orthorhombic CsBaCoF6 (space group Imma) by DFT-HSE06 -> calculated band gap 4.03 eV
orthorhombic Ba2FeUS5 (space group Cmc21) by r2SCAN+rVV10 -> Fe-projected spin moment magnitude from a calculation with spin-orbit coupling 3.20 μB, U-projected spin moment magnitude from a calculation with spin-orbit coupling 1.71 μB
tetragonal Cs3TcF7 (space group P4/mbm) by DFT-r2SCAN -> absolute difference between majority- and minority-spin VBM energies 0.66 eV, spin splitting between the conduction band edges 1.47 eV
hexagonal Ti3Ni2Ga3 (space group P-62m) by DFT-r2SCAN -> mean interband ε″ (800–2500 nm) 41
tetragonal Ag5ZnIn (space group P4/mmm) by DFT-r2SCAN -> R at λ = 450 nm 65 %, R at λ = 550 nm 87 %, R at λ = 633 nm 88 %, R at λ = 650 nm 89 %
tetragonal Hf5MnRu4 (space group P4/mmm) by DFT-r2SCAN -> calculated band gap 0.00 eV
trigonal LaYAu2Si2 (space group P-3m1) by DFT-r2SCAN -> EFG Vzz (Si) -1.16 ×10²¹ V/m², ηQ(Si) 0.00
rhombohedral ZrTi3Se8 (space group R-3m) by r2SCAN+rVV10 -> Im ε_inter at ħω = 3 eV 5.0, Im ε_inter at ħω = 5 eV 8.8
orthorhombic Ba3AsP (space group Cmmm) by r2SCAN+rVV10 -> distance between the nearest barium and phosphorus atoms 3.14 Å, distance between the nearest barium and arsenic atoms 3.23 Å
tetragonal NaPbBrF2 (space group P4mm) by DFT-r2SCAN -> EFG Vzz (Br) -0.74 ×10²¹ V/m², ηQ(Br) 0.00, Br NQCC (absolute value) 5.52 MHz, highest zero-field quadrupole resonance frequency of the Br nuclei 2.76 MHz, EFG Vzz (F) 3.77 ×10²¹ V/m², ηQ(F) 0.90
monoclinic PdGeSe3 (space group C2/m) by DFT-HSE06 -> calculated band gap 1.64 eV
tetragonal Mg3Ag7In2 (space group I4/mmm) by DFT-r2SCAN (remark: metallic, and in good metals electrons carry most of the heat) -> B/G 3.62, speed of longitudinal sound waves 3.75 km/s, transverse wave speed cT 1.68 km/s, average elastic wave velocity vm 1.90 km/s, ΘD 214 K, glass limit of κ_lat 0.57 W/(m·K)